Simulation summary

According to ωB97M-V/SMD//B3LYP-D4, the second transition state in the aqueous cleavage of the Si-O bond of Si(OSiH3)F2-OSiH3 (a cluster model of SiO2) by HF with H3O⁺ (3 further explicit waters, etchant at 1 mol/L, its parts already together, associative path; at this point: H transfer) has a Si-O Wiberg bond order (bond to the leaving group) of 0.49, an intrinsic atomic orbital charge on the central Si of 2.01 e and an intrinsic atomic orbital charge on the leaving O of -0.91 e.

According to ωB97M-V/SMD//B3LYP-D4, aqueous Si(OH)-O at a corner of the prism Si6O9, on the edge between its two triangles, whose other corners bear H (dash indicates the target bond, before onset of attack) has a Si-O Wiberg bond order (bond to the leaving group) of 0.71, an intrinsic atomic orbital charge on the central Si of 1.96 e, an intrinsic atomic orbital charge on the leaving O of -1.01 e, a HOMO energy of -11.889 eV and a LUMO energy (may be a diffuse state) of 0.736 eV.

At the ωB97M-V/SMD//B3LYP-D4 level, the second intermediate in the aqueous cleavage of the Si-O bond of SiF3-OB(OH)3⁻ (a cluster model of borosilicate glass) by H3PO4 (3 further explicit waters, etchant at 1 mol/L, associative path; at this point: adduct) shows a Si-O Wiberg bond order (bond to the leaving group) of 0.47, an intrinsic atomic orbital charge on the central Si of 2.03 e and an intrinsic atomic orbital charge on the leaving O of -0.74 e.

According to ωB97M-V/SMD//B3LYP-D4, the first intermediate in the aqueous cleavage of the Si-O bond of SiF3-OB(OH)3⁻ (a cluster model of borosilicate glass) by acid hydrolysis with H3O⁺ (3 further explicit waters, etchant at 1 mol/L, associative path; at this point: adduct) has a Si-O Wiberg bond order (bond to the leaving group) of 0.75, an intrinsic atomic orbital charge on the central Si of 2.03 e and an intrinsic atomic orbital charge on the leaving O of -0.90 e.

At the ωB97M-V/SMD//B3LYP-D4 level, the first intermediate in the aqueous cleavage of the Si-O bond of Si(OH)2-O in the ring Si(OH)2O(SiH2O)4 (a cluster model of SiO2) by HF2⁻ (3 further explicit waters, etchant at 1 mol/L, associative path; at this point: adduct) shows a Si-O Wiberg bond order (bond to the leaving group) of 0.54, an intrinsic atomic orbital charge on the central Si of 1.90 e, an intrinsic atomic orbital charge on the leaving O of -1.00 e and a Si-F Wiberg bond order (new bond) of 0.46.

At the ωB97M-V/SMD//B3LYP-D4 level, the first transition state in the aqueous cleavage of the Si-O bond of Si(OSiH3)2(NH2)-OSiH3 (a cluster model of silicon oxynitride) by F⁻ (3 further explicit waters, etchant at 1 mol/L, associative path; at this point: Si-F forms) shows a Si-O Wiberg bond order (bond to the leaving group) of 0.69, an intrinsic atomic orbital charge on the central Si of 1.86 e, an intrinsic atomic orbital charge on the leaving O of -1.01 e and a Si-F Wiberg bond order (forming bond) of 0.19.

According to ωB97M-V/SMD//B3LYP-D4, the second transition state in the aqueous cleavage of the Si-O bond of Si(OH)2F-OSiH3 (a cluster model of SiO2) by acid hydrolysis with H3O⁺ (3 further explicit waters, etchant at 1 mol/L, associative path; at this point: 2 H transfers) has a Si-O Wiberg bond order (bond to the leaving group) of 0.49, an intrinsic atomic orbital charge on the central Si of 1.93 e and an intrinsic atomic orbital charge on the leaving O of -0.98 e.

According to ωB97M-V/SMD//B3LYP-D4, the first intermediate in the aqueous cleavage of the Si-O bond of Si(OH)3-OGe(OH)3 (a cluster model of SiGe's oxide) by acid hydrolysis with H3O⁺ (3 further explicit waters, etchant at 1 mol/L, associative path; at this point: adduct) has a Si-O Wiberg bond order (bond to the leaving group) of 0.48, an intrinsic atomic orbital charge on the central Si of 1.90 e and an intrinsic atomic orbital charge on the leaving O of -0.83 e.

According to ωB97M-V/SMD//B3LYP-D4, the second transition state in the aqueous cleavage of the Si-O bond of Si(CH3)(OH)2-OSiH3 (a cluster model of a low-k organosilicate) by F⁻ (3 further explicit waters, etchant at 1 mol/L, associative path; at this point: Si-O breaks) has a Si-O Wiberg bond order (bond to the leaving group) of 0.22, an intrinsic atomic orbital charge on the central Si of 1.84 e and an intrinsic atomic orbital charge on the leaving O of -1.03 e.

According to ωB97M-V/SMD//B3LYP-D4, the intermediate in the aqueous cleavage of the Si-O bond of Si(CH=CH2)(OH)2-OSiH3 (a cluster model of a low-k film or a silane's monolayer) by F⁻ (3 further explicit waters, etchant at 1 mol/L, associative path; at this point: adduct) has a Si-O Wiberg bond order (bond to the leaving group) of 0.50, an intrinsic atomic orbital charge on the central Si of 1.80 e, an intrinsic atomic orbital charge on the leaving O of -1.02 e and a Si-F Wiberg bond order (new bond) of 0.46.

At the ωB97M-V/SMD//B3LYP-D4 level, the second transition state in the aqueous cleavage of the Si-O bond of SiF2-O in the ring SiF2O(SiH2O)4 (a cluster model of SiO2) by water (3 further explicit waters, in pure water, associative path; at this point: H transfer) shows a Si-O Wiberg bond order (bond to the leaving group) of 0.68, an intrinsic atomic orbital charge on the central Si of 1.96 e and an intrinsic atomic orbital charge on the leaving O of -1.01 e.

At the ωB97M-V/SMD//B3LYP-D4 level, the TS2 structure on the Si–O cleavage pathway of SiF3-OSi(OH)F2 (a molecular model of SiO2) reacting with HF in water (3 further explicit waters, etchant at 1 mol/L, associative path; at this point: Si-O forms) shows a Si-O Wiberg bond order (bond to the leaving group) of 0.60, an intrinsic atomic orbital charge on the central Si of 2.04 e, an intrinsic atomic orbital charge on the leaving O of -1.02 e and a Si-O Wiberg bond order (forming bond) of 0.07.

At the ωB97M-V/SMD//B3LYP-D4 level, the intermediate in the aqueous cleavage of the Si-O bond of Si(OH)3-OZr(OH)3 (a cluster model of a silicate of Zr) by F⁻ (3 further explicit waters, etchant at 1 mol/L, associative path; at this point: adduct) shows a Si-O Wiberg bond order (bond to the leaving group) of 0.48, an intrinsic atomic orbital charge on the central Si of 1.90 e, an intrinsic atomic orbital charge on the leaving O of -0.85 e and a Si-F Wiberg bond order (new bond) of 0.48.

At the ωB97M-V/SMD//B3LYP-D4 level, the second intermediate in the aqueous cleavage of the Si-O bond of Si(NH2)(OH)2-OSiH3 (a cluster model of silicon oxynitride) by HF (3 further explicit waters, etchant at 1 mol/L, associative path; at this point: adduct) shows a Si-O Wiberg bond order (bond to the leaving group) of 0.57, an intrinsic atomic orbital charge on the central Si of 1.85 e, an intrinsic atomic orbital charge on the leaving O of -1.04 e and a Si-F Wiberg bond order (new bond) of 0.50.

At the ωB97M-V/SMD//B3LYP-D4 level, the intermediate in the aqueous cleavage of the Si-O bond of Si(OH)3-OAs(OH)2 (a cluster model of arsenic-doped oxide) by HF (3 further explicit waters, etchant at 1 mol/L, associative path; at this point: adduct) shows a Si-O Wiberg bond order (bond to the leaving group) of 0.66, an intrinsic atomic orbital charge on the central Si of 1.89 e, an intrinsic atomic orbital charge on the leaving O of -0.95 e and a Si-F Wiberg bond order (new bond) of 0.48.

At the ωB97M-V/SMD//B3LYP-D4 level, the second transition state in the aqueous cleavage of the Si-O bond of Si(OH)3-OHf(OH)3 (a cluster model of a silicate of Hf) by HF with H3O⁺ (3 further explicit waters, etchant at 1 mol/L, its parts already together, associative path; at this point: 2 H transfers) shows a Si-O Wiberg bond order (bond to the leaving group) of 0.54, an intrinsic atomic orbital charge on the central Si of 1.90 e and an intrinsic atomic orbital charge on the leaving O of -0.90 e.

At the ωB97M-V/SMD//B3LYP-D4 level, the first intermediate in the aqueous cleavage of the Si-O bond of SiF3-OH by acid hydrolysis with H3O⁺ (3 further explicit waters, etchant at 1 mol/L, associative path; at this point: adduct) shows a Si-O Wiberg bond order (bond to the leaving group) of 0.69, an intrinsic atomic orbital charge on the central Si of 2.06 e and an intrinsic atomic orbital charge on the leaving O of -0.86 e.

According to ωB97M-V/SMD//B3LYP-D4, the first intermediate in the aqueous cleavage of the Si-O bond of Si(OH)3-OH by HF (3 further explicit waters, etchant at 1 mol/L, associative path; at this point: adduct) has a Si-O Wiberg bond order (bond to the leaving group) of 0.51, an intrinsic atomic orbital charge on the central Si of 1.92 e, an intrinsic atomic orbital charge on the leaving O of -0.84 e and a Si-F Wiberg bond order (new bond) of 0.48.

At the ωB97M-V/SMD//B3LYP-D4 level, the intermediate in the aqueous cleavage of the Si-O bond of Si(OH)-O at a bridgehead of the cage Si(OSiH2O)3SiH (a cluster model of SiO2) by H3PO4 (3 further explicit waters, etchant at 1 mol/L, associative path; at this point: adduct) shows a Si-O Wiberg bond order (bond to the leaving group) of 0.57, an intrinsic atomic orbital charge on the central Si of 1.87 e and an intrinsic atomic orbital charge on the leaving O of -1.03 e.

According to ωB97M-V/SMD//B3LYP-D4, the second intermediate in the aqueous cleavage of the Si-O bond of SiF3-OSi(OH)2F (a cluster model of SiO2) by HF with H3O⁺ (3 further explicit waters, etchant at 1 mol/L, its parts already together, associative path; at this point: adduct) has a Si-O Wiberg bond order (bond to the leaving group) of 0.56, an intrinsic atomic orbital charge on the central Si of 1.99 e and an intrinsic atomic orbital charge on the leaving O of -1.03 e.

According to ωB97M-V/SMD//B3LYP-D4, the reaction intermediate for Si–O bond cleavage by OH⁻ in the SiO2 cluster model Si(OH)F2-OSiH3 in aqueous solution (3 further explicit waters, etchant at 1 mol/L, associative path; at this point: adduct) has a Si-O Wiberg bond order (bond to the leaving group) of 0.67, an intrinsic atomic orbital charge on the central Si of 1.95 e and an intrinsic atomic orbital charge on the leaving O of -1.03 e.

According to ωB97M-V/SMD//B3LYP-D4, the fourth transition state in the aqueous cleavage of the Si-O bond of Si(OSiH3)F2-OSiH3 (a cluster model of SiO2) by acid hydrolysis with H3O⁺ (3 further explicit waters, etchant at 1 mol/L, associative path; at this point: Si-O breaks) has a Si-O Wiberg bond order (bond to the leaving group) of 0.21, an intrinsic atomic orbital charge on the central Si of 2.02 e and an intrinsic atomic orbital charge on the leaving O of -0.86 e.

According to ωB97M-V/SMD//B3LYP-D4, the second transition state in the aqueous cleavage of the Si-O bond of Si(OH)2F-OSi(OH)3 (a cluster model of SiO2) by water (helped by H2SO4) (3 further explicit waters, etchant at 1 mol/L, its parts already together, associative path; at this point: H transfer) has a Si-O Wiberg bond order (bond to the leaving group) of 0.56, an intrinsic atomic orbital charge on the central Si of 1.94 e and an intrinsic atomic orbital charge on the leaving O of -1.05 e.

According to ωB97M-V/SMD//B3LYP-D4, the second transition state in the aqueous cleavage of the Si-O bond of Si(CH3)(OH)2-OSi(OH)3 (a cluster model of a low-k organosilicate) by OH⁻ (3 further explicit waters, etchant at 1 mol/L, associative path; at this point: Si-O breaks) has a Si-O Wiberg bond order (bond to the leaving group) of 0.23, an intrinsic atomic orbital charge on the central Si of 1.79 e and an intrinsic atomic orbital charge on the leaving O of -1.03 e.

At the ωB97M-V/SMD//B3LYP-D4 level, the second intermediate in the aqueous cleavage of the Si-O bond of Si(OSiH3)F2-OSiH3 (a cluster model of SiO2) by water (helped by H2PO4⁻) (3 further explicit waters, etchant at 1 mol/L, associative path; at this point: adduct) shows a Si-O Wiberg bond order (bond to the leaving group) of 0.70, an intrinsic atomic orbital charge on the central Si of 1.93 e and an intrinsic atomic orbital charge on the leaving O of -1.02 e.

According to ωB97M-V/SMD//B3LYP-D4, the second transition state in the aqueous cleavage of the Si-O bond of Si(OH)-O at a corner of the prism Si6O9, on the edge between its two triangles, whose other corners bear H (a cluster model of SiO2) by water (helped by H3PO4) (3 further explicit waters, etchant at 1 mol/L, associative path; at this point: 2 H transfers) has a Si-O Wiberg bond order (bond to the leaving group) of 0.63, an intrinsic atomic orbital charge on the central Si of 1.87 e and an intrinsic atomic orbital charge on the leaving O of -1.00 e.

According to ωB97M-V/SMD//B3LYP-D4, the second transition state in the aqueous cleavage of the Si-O bond of Si(OH)3-OCH3 (a cluster model of deposited SiO2) by HF2⁻ (3 further explicit waters, etchant at 1 mol/L, associative path; at this point: H transfer) has a Si-O Wiberg bond order (bond to the leaving group) of 0.47, an intrinsic atomic orbital charge on the central Si of 1.91 e and an intrinsic atomic orbital charge on the leaving O of -0.66 e.

According to ωB97M-V/SMD//B3LYP-D4, the third transition state in the aqueous cleavage of the Si-O bond of Si(OH)3-OAs(OH)2 (a cluster model of arsenic-doped oxide) by H3PO4 (3 further explicit waters, etchant at 1 mol/L, associative path; at this point: Si-O breaks) has a Si-O Wiberg bond order (bond to the leaving group) of 0.25, an intrinsic atomic orbital charge on the central Si of 1.90 e and an intrinsic atomic orbital charge on the leaving O of -0.79 e.

According to ωB97M-V/SMD//B3LYP-D4, the second transition state in the aqueous cleavage of the Si-O bond of SiH3-OSiH3 (a cluster model of hydrogen silsesquioxane) by water (3 further explicit waters, in pure water, associative path; at this point: Si-O breaks and 2 H transfers) has a Si-O Wiberg bond order (bond to the leaving group) of 0.42, an intrinsic atomic orbital charge on the central Si of 1.00 e and an intrinsic atomic orbital charge on the leaving O of -1.01 e.

At the ωB97M-V/SMD//B3LYP-D4 level, the fourth transition state in the aqueous cleavage of the Si-O bond of SiF3-OSi(OH)3 (a cluster model of SiO2) by water (helped by H2SO4) (3 further explicit waters, etchant at 1 mol/L, its parts already together, associative path; at this point: Si-O breaks) (remark: the vibrations don't confirm a saddle) shows a Si-O Wiberg bond order (bond to the leaving group) of 0.07, an intrinsic atomic orbital charge on the central Si of 2.12 e and an intrinsic atomic orbital charge on the leaving O of -0.90 e.

According to ωB97M-V/SMD//B3LYP-D4, the TS1 structure for attack of H3PO4 on Si(OSiH3)3-OSiH3 (a molecular model of SiO2) leading to Si–O cleavage in water (3 further explicit waters, etchant at 1 mol/L, associative path; at this point: Si-O forms) has a Si-O Wiberg bond order (bond to the leaving group) of 0.68, an intrinsic atomic orbital charge on the central Si of 1.87 e, an intrinsic atomic orbital charge on the leaving O of -0.99 e and a Si-O Wiberg bond order (forming bond) of 0.27.